Calculated properties

Compound  Space group  Case  Theory  Remark  Surface formation energy [J/m2]  measured
tetragonal LaAu₂Ag₂ (100) surface  I4/mmm  8.0 Å slab  WC  doubtful: it includes the strain energy of another functional's geometry  1.3  -
rhombohedral Ni₃Fe (11-20) surface  R-3m  3.7 Å slab  PET-OMat-S (machine-learned potential)  -  2.4  -
tetragonal ordered NbW₀.₂Mo₀.₈ (101) surface  P4/mmm  12.5 Å slab  BEEF-vdW  doubtful: it includes the strain energy of another functional's geometry  3.2  -
In5P4Sb  Cm  (010) surface, 4.2 Å film  r²SCAN+D3(BJ)-ATM  -  0.6  -
orthorhombic CoGa₂ (001) surface  Cmcm  17.2 Å slab  HISS  doubtful: it includes the strain energy of another functional's geometry  1.5  -
hcp Sn (10-10) surface  -  11.7 Å slab  HSE06  doubtful: it includes the strain energy of another functional's geometry  0.4  Sn (I41/amd): mean surface energy 0.69 J/m²
rhombohedral HfZrAsP (11-20) surface  R3m  7.3 Å slab  r2SCAN  -  1.8  -
orthorhombic SrBiAs (001) surface  Cmcm  8.7 Å slab  optB88-vdW  doubtful: it includes the strain energy of another functional's geometry  0.4  -
tetragonal SrGeN₂ (110) surface  I-42d  4.0 Å slab  HSE06  -  1.1  -
orthorhombic ZrRh₂ (100) surface  Pnma  5.5 Å slab  HSEsol  doubtful: it includes the strain energy of another functional's geometry  2.4  -
tetragonal RuIr (110) surface  I4₁/amd  6.7 Å slab  r2SCAN  -  3.1  -
rhombohedral CdCN₂ (10-10) surface  R-3m  4.1 Å slab  LDA  -  1.1  -
monoclinic Cu₂ZnSiS₃Se (010) surface  Cm  3.7 Å slab  HSE06  -  0.5  -
cubic V₂MoMn (110) surface  Fm-3m  6.2 Å slab  r2SCAN  doubtful  2.5  -
tetragonal AlB₂N₂P (100) surface  I-4m2  7.4 Å slab  r²SCAN+D3(BJ)-ATM  -  1.7  -
ZrIrP  Pnma  (100) surface, 9.7 Å film  r2SCAN  -  2.5  -